Simulation summary

compound	symmetry	case	functional	remark	density of states within about 0.2 eV of the Fermi level [states/eV per atom]
TiV2Mo	F-43m	(110) surface, 8.6 Å film	HSEsol+SOC	-	1.002
(100)-oriented Ga<sub>3</sub>RhLa surface	I4mm	film thickness 4.3 Å	r2SCAN+SOC	-	0.961
Ga<sub>3</sub>Ba	P6<sub>3</sub>/mmc	-	HSE06	-	0.517
(111)-oriented In<sub>2</sub>Rh surface	Fm-3m	film thickness 10.9 Å	r2SCAN+SOC	doubtful	0.498
(100)-oriented Mo<sub>3</sub>W<sub>2</sub>V<sub>3</sub> surface	Immm	film thickness 4.6 Å	HISS	-	0.792
BiSb3Te6	Imm2	(100) surface, 6.5 Å film	r2SCAN+SOC	doubtful	0.364
Sn<sub>4</sub>Ni<sub>2</sub>Pd	C2/m	-	HSE12s	-	0.284
Ti4SiC2S	P-6m2	(11-20) surface, 6.2 Å film	PBEsol	-	0.714
(0001)-oriented Ti<sub>6</sub>ZrGe<sub>4</sub> surface	R-3m	film thickness 7.0 Å	r²SCAN	-	1.248
Zr3TiRh4	P4/mmm	(110) surface, 4.4 Å film	HSE06	doubtful	0.631
(100)-oriented IrGe surface	Pnma	film thickness 5.6 Å	HISS+SOC	doubtful	0.478
Al<sub>2</sub>PdPtLa	P4/nmm	-	HSE06	-	0.571
(001)-oriented SnAuPt<sub>4</sub> surface	P2<sub>1</sub>/m	film thickness 13.8 Å	r2SCAN+SOC	-	0.650
Ti8C2N3	C2/m	(110) surface, 10.2 Å film	HSE06	-	0.449
IrRhAl4	-	(010) film, about 7 Å thick (on the ordered crystal's own axes)	HISS	-	0.289
(100)-oriented Au<sub>5</sub>Pd<sub>4</sub> surface	I4/mmm	film thickness 12.8 Å	HSE03	doubtful	0.390
(100)-oriented Ag<sub>8</sub>Y surface	I4/mmm	film thickness 8.8 Å	r²SCAN	doubtful	0.480
(100)-oriented Ti<sub>4</sub>HfC<sub>5</sub> surface	C2/m	film thickness 8.9 Å	PBEsol	-	0.534
HfTiMo2N4	C2/m	-	r²SCAN	-	0.411
(110)-oriented TiSc<sub>2</sub>As<sub>3</sub> surface	I4/mmm	film thickness 10.6 Å	r²SCAN	-	0.393
Ru2RhAl3	P-3m1	(10-10) surface, 10.9 Å film	HSE12s	-	0.299
YGe	Pnma	(100) surface, 3.9 Å film	HSEsol	-	0.840
AgAuSc	P4/nmm	-	WC	-	0.337
(110)-oriented Mo<sub>4</sub>W<sub>4</sub>Nb<sub>3</sub> surface	C2/m	film thickness 8.9 Å	PBEsol	-	0.773